When the third intermediate in the aqueous cleavage of the Si-O bond of Si(OSiH3)2(NH2)-OSiH3 (a cluster model of silicon oxynitride) by acid hydrolysis with H3O⁺ (3 further explicit waters, etchant at 1 mol/L, associative path; at this point: adduct) is calculated with B3LYP-D4/C-PCM, the r(Si–O_leaving) is 1.871 Å.

When the second intermediate in the aqueous cleavage of the Si-O bond of SiF2-O in the ring SiF2O(SiH2O)2 (a cluster model of strained SiO2) by water (helped by H3PO4) (3 further explicit waters, etchant at 1 mol/L, associative path; at this point: adduct) is calculated with B3LYP-D4/C-PCM, the r(Si–O_leaving) is 1.781 Å.

We ran B3LYP-D4/C-PCM on the transition state in the aqueous cleavage of the Si-O bond of Si(CH3)3-OSi(OH)3 (a cluster model of a silylated oxide or low-k film) by water (helped by H3PO4) (3 further explicit waters, etchant at 1 mol/L, direct path with no adduct; at this point: Si-O forms, Si-O breaks and 2 H transfers) and found that its r(Si–O_leaving) is 2.348 Å, its magnitude of the imaginary vibrational frequency is 77 cm-1, its r(Si–O, forming) is 1.903 Å and its angle between the forming bond and the leaving-group bond is 177 deg.

We ran B3LYP-D4/C-PCM on the second transition state in the aqueous cleavage of the Si-O bond of Si(OSiH3)(OH)2-OSiH3 (a cluster model of SiO2) by HCl (3 further explicit waters, etchant at 1 mol/L, its parts already together, associative path; at this point: Si-O breaks) and found that its r(Si–O_leaving) is 2.311 Å and its magnitude of the imaginary vibrational frequency is 156 cm-1.

When the second transition state in the aqueous cleavage of the Si-O bond of Si(C(CH3)3)(OH)2-OSiH3 (a cluster model of a low-k film or a silane's monolayer) by OH⁻ (3 further explicit waters, etchant at 1 mol/L, associative path; at this point: Si-O breaks) is calculated with B3LYP-D4/C-PCM, the r(Si–O_leaving) is 2.208 Å and the magnitude of the imaginary vibrational frequency is 180 cm-1.

When the first intermediate in the aqueous cleavage of the Si-O bond of Si(OSiH3)2(OH)-OSiH3 (a cluster model of SiO2) by HF with H3PO4 (3 further explicit waters, etchant at 1 mol/L, its parts already together, associative path; at this point: adduct) is calculated with B3LYP-D4/C-PCM, the r(Si–O_leaving) is 1.764 Å, the new-bond length d(Si–F) is 1.752 Å and the ∠(new bond, bond to LG) is 177 deg.

When the transition state of the gas-phase silylation Rh(hfac)(CO)2 + Si2H6 → Rh(SiH3)(CO)2 + SiH3OC(CF3)(CHC(CF3)(O)) (singlet path, step 1 of 2; hfac: hexafluoroacetylacetonate) is calculated with ωB97X-D3(BJ), the Si-O bond distance (bond that forms during the reaction) is 2.93 Å and the Mayer bond order of the Si–O bond formed in the reaction is 0.00.

When the intermediate in the aqueous cleavage of the Si-O bond of Si(CH3)(OH)2-OSiH3 (a cluster model of a low-k organosilicate) by H3PO4 with H3O⁺ (3 further explicit waters, etchant at 1 mol/L, its parts already together, associative path; at this point: adduct) is calculated with B3LYP-D4/C-PCM, the r(Si–O_leaving) is 1.717 Å.